* metallic rhodium (Rh) (No. 225), C_i-F_Rh defect pair (F off-center), 108-site supercell, C–F distance 4.62 Å, no shared host neighbors, C coordinated by 6 Rh and F by 3 Rh: DFT (r2SCAN) (remark: not checked against measurements; may include binding to the vacancy beside F) binding energy (positive for attraction) 0.053 eV
* isolated Zr atom on defective free-standing ML GaS (one V_S, upper face): rev-vdW-DF2 on r2SCAN+rVV10 geometries (remark: the same calculation in r2SCAN+rVV10 missed its lab check; a lower state that displaces an atom of the sheet isn't counted) binding energy at the most stable site, relative to the free atom (positive = bound) 5.22 eV, energy of the lowest-energy site referenced to the adatom on the pristine sheet -1.62 eV
* ruthenium metal (Ru) (No. 194), Al-Cl complex (substitutional Al and off-center substitutional Cl on two Ru sites), 96-site supercell, pair separation 3.08 Å, lattice-site separation 2.65 Å, no common host neighbors, Cl coordinated by 3 Ru: PBEsol on rescaled r2SCAN geometries (remark: the same calculation in r2SCAN missed its lab check on indium's pairs in Cu and Ag; may include binding to the vacancy beside Cl; the interaction reaches far, so further shells and periodic images may matter) binding energy (positive for attraction) 0.273 eV
* one P atom on free-standing monolayer 1H-MoS2 with O in place of one S of the upper face: RPBE-D3(0) on r2SCAN+rVV10 geometries (remark: barely checked against measurements; a lower state that displaces an atom of the sheet isn't counted) binding energy at the most stable site (relative to the free atom, positive if bound) 0.81 eV, energy of the deepest site relative to adsorption on the pristine sheet 0.06 eV
* one zirconium atom on an unsupported, defect-free monolayer of 1T-SnS2: r2SCAN+rVV10 (remark: this method missed its lab check; may not be converged; a lower state that displaces an atom of the sheet isn't counted) binding energy at the most stable site, relative to the free atom (positive = bound) 6.13 eV, energy at the most stable site relative to bulk Zr -0.17 eV
* molybdenum (Mo) (No. 229), Si-F complex (substitutional Si and off-center substitutional F on two Mo sites), cell with 108 lattice sites, actual separation 3.34 Å, nominal site separation 2.73 Å, 1 bridging host atom, F 5-fold coordinated to Mo: RPBE on rescaled r2SCAN geometries (remark: the same calculation in r2SCAN missed its lab check on indium's pairs in Cu and Ag; may include binding to the vacancy beside F) binding energy (positive for attraction) 0.103 eV
* one B atom on a free-standing h-BN monolayer with a single-hexagon pore (six atoms removed), each of the 6 pore-edge atoms saturated by one H: RPBE-D3(0) on r2SCAN+rVV10 geometries (remark: barely checked against measurements; a lower state that displaces an atom of the sheet isn't counted) binding energy at the most stable site (relative to the free atom, positive if bound) 1.13 eV, energy of the deepest site relative to adsorption on the pristine sheet -0.57 eV
* niobium metal (Nb) (No. 229), pair of substitutional titanium (replacing niobium) and interstitial oxygen atoms, 108-site cell, d_pair = 2.15 Å, 4 host neighbors in common, CN(O–Nb) = 5: RPBE on rescaled r2SCAN geometries (remark: not checked against measurements) binding energy (positive for attraction) 0.205 eV